Calculated properties

When MgVSiO5 (Cc) is calculated with r2SCANh, the calculated energy gap between occupied and unoccupied states is 2.174 eV and the highest spin moment of any atom is 0.816 μ_B.
We ran r2SCAN+D3(BJ)-ATM on O on the F site (O$_{F}$) (site 4 of 6) in triclinic Bi$_2$BaF$_{12}$ (P-1) (1 in 24) and found that its total magnetic moment per cell is 1 μ_B and its highest spin moment of any atom is 0.934 μ_B.
When Na on the Ca site (Na$_{Ca}$) in tetragonal FeCaPN (P4/nmm) (1 in 8) is calculated with PBEsol+DMFT, the largest local d moment surviving at long times in the paramagnet is 0.160 μ_B and the maximum equal-time d-shell moment is 1.626 μ_B.
When monoclinic WTa$_2$TeS$_5$ (Cm) is calculated with r2SCAN+D3(BJ), the V/N is 20.8 Å³ per atom.
We ran DD-r2SCANH on a neutral Cd-site vacancy (V$_{Cd}$) (site 3 of 3) in triclinic Cd$_3$B$_2$O$_6$ (P-1) (44-atom cell) and found that its calculated largest eigenvalue gap in the neighborhood of the Fermi level is 2.166 eV, its calculated energy gap between occupied and unoccupied states is 1.176 eV, its total magnetic moment per cell is 2 μ_B and its highest spin moment of any atom is 0.547 μ_B.
When monoclinic Mo$_3$TaSe$_8$ (Pm) is calculated with DFT (LDA) (remark: doubtful: the average over energy may be far from the value at the Fermi level itself, and can even change the other way), the DOS within ~0.4 eV of E$_F$ is 0.342 states/eV per atom.
We ran DFT (PBEsol) on tetragonal ZnSc$_2$Mg (P4mm) and found that its E$_{form}$ is -0.13 eV atom⁻¹.
When the rhombohedral MoZrTi$_2$C$_4$ (11-20) surface (R3m) (6.2 Å film) is calculated with DFT (PBEsol), the surface energy per unit area is 3.29 J m-2.
We ran DFT (r2SCAN) on Sn substituting for Co in hcp Co (P63/mmc) (1 in 36) (remark: doubtful) and found that its total magnetic moment per cell is 60.61 μ_B.
We ran DFT (r2SCAN) on a neutral N-site vacancy (V$_{N}$) (site 2 of 2) in trigonal Ga$_4$Zr$_8$CN$_3$ (P-3m1) (48-atom cell) and found that its DOS within ~0.4 eV of E$_F$ is 0.396 states/eV per atom.
We ran rVV10 on a neutral Se-site vacancy (v$_{Se}$) (3-fold site) in monoclinic V$_2$PdS$_2$Se$_4$ (C2/m) (27-atom cell) and found that its DOS within ~0.4 eV of E$_F$ is 0.423 states/eV per atom, its spin polarization near E$_F$ is 10.15 %, its total magnetic moment per cell is 1.515 μ_B and its highest spin moment of any atom is 0.548 μ_B.
When As on the P site (As$_{P}$) in triclinic Ir$_8$BaP$_4$ (P-1) (1 in 8) is calculated with DFT (LDA), the DOS within ~0.4 eV of E$_F$ is 0.440 states/eV per atom.
We ran sX-LDA on In on the Tl site (In$_{Tl}$) in tetragonal TlLiSe$_2$ (I-42d) (1 in 8) and found that its calculated largest eigenvalue gap in the neighborhood of the Fermi level is 1.401 eV and its calculated energy gap between occupied and unoccupied states is 1.401 eV.
We ran DFT (PBEsol) on a neutral interstitial H atom (H$_{i}$) in monoclinic BaSbAs$_2$ (C2/m) (32-atom cell) and found that its DOS within ~0.4 eV of E$_F$ is 0.257 states/eV per atom.
We ran hybrid DFT (HSE06) on a neutral Hf-site vacancy (V$_{Hf}$) (15-fold site) in orthorhombic Ni$_2$IrHf$_5$ (Fmmm) (32-atom cell) and found that its DOS within ~0.4 eV of E$_F$ is 0.696 states/eV per atom.
When the monoclinic GaLa$_3$Si (010) surface (P2$_1$/m) (9.7 Å film) is calculated with MS-PBEl (remark: doubtful: it includes the strain energy of another functional's geometry), the surface energy per unit area is 0.86 J m-2.